DFT results

With LDA + Kubo-Greenwood on PBEsol geometries, we obtain for randomly placed Cl atoms on N sites in cubic TiN (space group No. 225) (N-site fraction 6%, overall site fraction 2.9/100, no phonons, direction-averaged) (remark: not checked against measurements) a residual resistivity of 30.4 μΩ cm and a residual resistivity per defect concentration of 11 μΩ cm per % of sites. Calculations on randomly placed interstitial N atoms in NiAl (space group Pm-3m) (11.8 per 100 lattice sites, atoms at rest, averaged over directions) with PBEsol + Kubo-Greenwood (remark: not checked against measurements) yield a residual resistivity of 158 μΩ cm and a residual resistivity per defect concentration of 13 μΩ cm per % of sites. Calculations on randomly placed Al vacancies in monoclinic CuAl (space group No. 12) (Al-site fraction 24%, overall site fraction 12.0/100, no phonons, direction-averaged) with LDA + Kubo-Greenwood on PBEsol geometries (remark: not checked against measurements; the lattice partly rebuilt itself on relaxing; a cell changed shape, which a film might not allow; not fully relaxed) yield a residual resistivity of 46.5 μΩ cm and a residual resistivity per defect concentration of 3.9 μΩ cm per % of sites. With LDA + Kubo-Greenwood on PBEsol geometries, we obtain for randomly placed W vacancies in hexagonal Al₅W (space group No. 182) (W-site fraction 38%, overall site fraction 6.2/100, no phonons, direction-averaged) (remark: not checked against measurements) a residual resistivity of 127 μΩ cm and a residual resistivity per defect concentration of 20 μΩ cm per % of sites. Calculations on randomly placed Cu atoms on Al sites in cubic IrAl (space group No. 221) (Al-site fraction 12%, overall site fraction 6.1/100, no phonons, direction-averaged) with LDA + Kubo-Greenwood on PBEsol geometries (remark: not checked against measurements; the extrapolation to zero broadening is over 20% unsure; spin-orbit coupling, which is left out, would probably raise it) yield a residual resistivity of 38.4 μΩ cm and a residual resistivity per defect concentration of 6.3 μΩ cm per % of sites. Calculations on randomly placed P atoms on Ti sites in hexagonal Ti (space group No. 194) (N_defects/N_sites = 6.2/100, static ions, directional average) with PBEsol + Kubo-Greenwood (remark: not checked against measurements; many defects may have changed form on relaxing; a cell changed shape, which a film might not allow) yield a residual resistivity of 144 μΩ cm and a residual resistivity per defect concentration of 23 μΩ cm per % of sites. Calculations on randomly placed Al atoms on Zr sites in tetragonal Al₃Zr (space group No. 139) (D0_23 structure, 5.8 defects per 100 lattice sites, i.e. 23% of the Zr sublattice, static lattice, orientationally averaged) with PBEsol + Kubo-Greenwood (remark: not checked against measurements) yield a residual resistivity of 104 μΩ cm and a residual resistivity per defect concentration of 18 μΩ cm per % of sites. With LDA + Kubo-Greenwood on PBEsol geometries, we obtain for randomly placed Al vacancies in orthorhombic ZrAl (space group No. 63) (Al-site fraction 12%, overall site fraction 6.2/100, no phonons, direction-averaged) (remark: not checked against measurements; run without spin, though such a defect may be magnetic) a residual resistivity of 124 μΩ cm and a residual resistivity per defect concentration of 20 μΩ cm per % of sites. Calculations on randomly placed Ti atoms on Si sites in orthorhombic TiSi₂ (space group No. 63) (Si-site fraction 9%, overall site fraction 6.1/100, no phonons, direction-averaged) with LDA + Kubo-Greenwood on PBEsol geometries (remark: not checked against measurements) yield a residual resistivity of 185 μΩ cm and a residual resistivity per defect concentration of 31 μΩ cm per % of sites. Calculations on randomly placed interstitial N atoms in tetragonal CuAl₂ (space group No. 140) (N_defects/N_sites = 11.9/100, static ions, directional average) with r²SCAN + Kubo-Greenwood on PBEsol geometries (remark: not checked against measurements; a cell changed shape, which a film might not allow) yield a residual resistivity of 79.6 μΩ cm and a residual resistivity per defect concentration of 6.7 μΩ cm per % of sites. With PBEsol + Kubo-Greenwood, we obtain for randomly placed P atoms on Si sites in cubic CoSi₂ (space group No. 225) (Si-site fraction 4%, overall site fraction 2.9/100, no phonons, direction-averaged) (remark: not checked against measurements; the extrapolation to zero broadening is over 20% unsure; may be somewhat high, as the method gives the perfect crystal a resistivity too) a residual resistivity of 2.5 μΩ cm and a residual resistivity per defect concentration of 0.86 μΩ cm per % of sites. Calculations on antisite disorder in Al3Sc (space group Pm-3m) (long-range order parameter 0.90, where 1 is ordered and 0 random, atoms at rest, averaged over directions) with PBEsol + Kubo-Greenwood (remark: not checked against measurements) yield a residual resistivity of 46.5 μΩ cm.